## tetragonal GeP (space group I4mm)
r2SCAN results
critical temperature Tc (Coulomb pseudopotential μ* = 0.10): 0.48 K
critical temperature Tc (Coulomb pseudopotential μ* = 0.16): 0.00 K

## AgRuMg4La2 (space group Amm2)
r2SCAN results
critical temperature Tc (Coulomb pseudopotential μ* = 0.10): 1.1 K
critical temperature Tc (Coulomb pseudopotential μ* = 0.16): 0.30 K